DFT (r2SCAN) predicts that InSbF6 (R-3) (remark: without LO-TO splitting) has a top zone-centre optical mode of 539 cm⁻¹.
derived from perturbation theory for the dielectric response (r2SCAN) gives IrI2Cl (P-1) a n_γ − n_β of 0.165.
DFT-PBEsol gives fresnoite (TiBa2Si2O8) a bulk modulus K of 87 GPa. Experiment gives it a bulk modulus of 56.9 GPa (fresnoite, 298 K, adiabatic, constant electric field).
r2SCAN+rVV10 gives Y2Te5O13 (P-1) a V/N of 15.1 A^3/atom.
DFT (r2SCAN) gives trisodium orthonitrate (Cm) (remark: without LO-TO splitting) a top zone-centre optical mode of 960 cm⁻¹.
hybrid DFT (HSE06) predicts that SiAsH (P3m1) has a calculated bandgap of 2.77 eV.
DFT (r2SCAN) predicts that MoVP2 (P-6m2) has a V/N of 13.8 A^3/atom.
DFT (r2SCAN) gives AlB2-type TiB2 (P6/mmm) a hyperbolic bandwidth of 0.00 eV, a C* of 5, a CIELAB L* of 79, a CIELAB a* of 0.00, a CIE b* of 5 and a minimum ħω_p over polarizations of 3.55 eV.
DFT (r2SCAN) predicts that Be4TcC3 (R-3m) has a mass density of 4.63 g/cc, a crystal binding energy relative to isolated atoms of 5.57 eV atom⁻¹ and a Fermi-level density of states of 0.151 per eV per atom.
r2SCAN+D4 predicts that Mo2WSe4S2 (P3m1) has a ΔE_f of -0.78 eV atom⁻¹.
DFT (r2SCAN) gives zinc orthoperiodate (R-3) a formation energy with respect to competing phases of 7 meV/atom.
PET-MAD, harmonic (on a structure that the potential relaxed and DFT didn't) predicts that GaIBr4Cl4 (C2) has a lowest zone-center optical phonon frequency (MLIP, imaginary shown as negative) of -29 cm⁻¹, a ML-potential frequency of the top Gamma-point phonon excluding the LO shift of 437 cm⁻¹, a minimum phonon frequency over cell-doubling q-points with a machine-learned interatomic potential (negative values denote imaginary frequencies) of -29 cm⁻¹, an imaginary soft-mode frequency from an ML potential (most negative value, 0 if none) of -29 cm⁻¹ and an upper limit of the phonon spectrum predicted by an ML potential of 439 cm⁻¹.
DFT (r2SCAN) gives NaAlMo2O8 (P-3m1) (remark: without LO-TO splitting) a top zone-centre optical mode of 1012 cm⁻¹.
hybrid DFT (HSE06) gives Na2TiO3 (C2/m) an electronic part of the relative permittivity (ε_el) of 3.42, a frequency of the lowest-lying optic mode at the zone centre of 86 cm⁻¹, a wavenumber of the highest vibrational mode at the Brillouin zone center with TO–LO splitting of 865 cm⁻¹, a static birefringence of 8.85 and a wavenumber of the lowest infrared-active vibration of 88 cm⁻¹.
DFT-PBEsol gives BiK3S3 (P213) a mass density of 3.42 g/cc.
DFT (r2SCAN) gives RhKGeO4 (Pnma) a mass density of 4.75 g/cc, a formation energy with respect to competing phases of -19 meV/atom and a crystal binding energy relative to isolated atoms of 4.67 eV atom⁻¹.
DFT (r2SCAN) predicts that Sn2Sr3O3Te3 (R3m) has a calculated smallest direct gap of 1.45 eV.
DFT (r2SCAN) gives AlAuTh (P-62m) a mass density of 11.14 g/cc, a formation energy with respect to competing phases of 49 meV/atom, a crystal binding energy relative to isolated atoms of 4.98 eV atom⁻¹ and a Fermi-level density of states of 0.47 per eV per atom.
DFT (r2SCAN) predicts that CdLi2Se2 (P3m1) has a total magnetic moment per atom of 0.00 μ_B/atom.
r2SCAN+D4 predicts that TiLiN3 (C2/m) has a total magnetic moment per atom of 0.00 μ_B/atom.
DFT (r2SCAN) predicts that WKO2N (Pmc21) has an electronic part of the relative permittivity (ε_el) of 5.36.
r2SCAN, from the optical spectrum gives Na5Pt3B (P-62m) an intraband plasma energy ħω_p of 4.32 eV.
DFT (r2SCAN) predicts that TiPN3 (C2/m) has a mass density of 4.10 g/cc, a formation energy with respect to competing phases of 35 meV/atom and a crystal binding energy relative to isolated atoms of 5.47 eV atom⁻¹.
r2SCAN, from the optical spectrum gives Zn2BaSi2 (I4/mmm) an intraband plasma energy ħω_p of 3.90 eV.
DFT (r2SCAN) predicts that MgZn2-type Tc2Zr has an average C_abs/V of a small sphere in water (λ = 700–1350 nm) of 2.7 μm² per μm³ and an average C_abs/V of a small sphere in water (λ = 400–700 nm) of 9.5 μm² per μm³.
r2SCAN+rVV10 gives TiCs2Ge3O9 (P-6c2) a mass density of 4.93 g/cc, a formation energy with respect to competing phases of 71 meV/atom and a crystal binding energy relative to isolated atoms of 5.16 eV atom⁻¹.
DFT (r2SCAN) predicts that RbVMoO6 (Cc) has a V/N of 14.4 A^3/atom.
vdW-DF3-opt2 gives PbGe4Se5 (P3m1) a ferroelectric double-well depth of 7.1 meV/atom.
r2SCAN with spin-orbit coupling gives ZnNaAs (P4/nmm) an E_inv (r2SCAN, negative for inverted bands) of 0.95 eV.
r2SCAN+rVV10 predicts that CaNaIBr2 (Cmcm) has a m_h* along the heaviest direction of 20.37 m_0, a VB1–VB2 splitting at the VBM of 0.15 eV, a minimum CB to CB+1 separation ΔE_min around the CBM of 0.04 eV, a closest approach in energy of the top valence band to the next lower band around the VBM of 0.00 eV, an energy of the lowest opposite-spin conduction state above the conduction band minimum of 0.00 eV and an abs(E_v↑ − E_v↓) of 0.00 eV.
anisotropic Eliashberg theory in PBEsol predicts that Pb2BaRa (Amm2) has a critical temperature within the anisotropic Migdal–Eliashberg formalism of 0.0 K.
r2SCAN+rVV10 gives NbSeCl (P-3m1) a V/N of 20.9 A^3/atom.